Simulation summary

| crystal | space group | functional | result |
|---|---|---|---|
| monoclinic Sc4AlInN6 | Pm | GGA-PBEsol | average nearest-neighbor distance around In (CN = 6) 2.273 Å; average nearest-neighbor distance around Al (CN = 6) 2.159 Å |
| monoclinic Sc3InGaN5 | Cm | GGA-PBE | average nearest-neighbor distance around In (CN = 6) 2.321 Å; average nearest-neighbor distance around Ga (CN = 6) 2.217 Å |
| monoclinic Sc3AlInN5 | Cm | GGA-PBEsol | average nearest-neighbor distance around In (CN = 6) 2.285 Å; average nearest-neighbor distance around Al (CN = 6) 2.142 Å |
| monoclinic ScInN2 | Cm | r2SCAN meta-GGA | average nearest-neighbor distance around In (CN = 6) 2.321 Å |
| Sc3In2GaN6 | P2/m | GGA-PBEsol | average nearest-neighbor distance around In (CN = 6) 2.273 Å; average nearest-neighbor distance around Ga (CN = 6) 2.220 Å |
| monoclinic In2TaSbO8 | Cm | GGA-PBEsol | average nearest-neighbor distance around In (CN = 6) 2.288 Å |
| Na3Y2InS6 | C2/m | GGA-PBEsol | average nearest-neighbor distance around In (CN = 6) 2.660 Å; average nearest-neighbor distance around Y (CN = 6) 2.721 Å |
| monoclinic Y3InO6 | Pc | r2SCAN meta-GGA | average nearest-neighbor distance around In (CN = 6) 2.206 Å; average nearest-neighbor distance around Y (CN = 6) 2.297 Å |
| monoclinic ScIn3O6 | Pc | r2SCAN meta-GGA | average nearest-neighbor distance around In (CN = 6) 2.203 Å; average nearest-neighbor distance around Sc (CN = 6) 2.143 Å |